Calculated properties

Compound & Case & Theory & C$_{Q}$(⁶⁹Ga) [MHz] & Integrated spin magnetization in the atom's Voronoi volume [electrons] \\
\hline
gallium mononitride (GaN) & defect pair of a N vacancy and S at the N position (V$_\text{N}$–S$_\text{N}$), charge +1, spin 1/2, about C1 symmetry, nucleus: Ga with 3 N at 1.93 to 1.98 Å, 3.09 Å from the atom with the most spin & DD-PBE0 on HSE06 geometries & 33.6 & 0.162 \\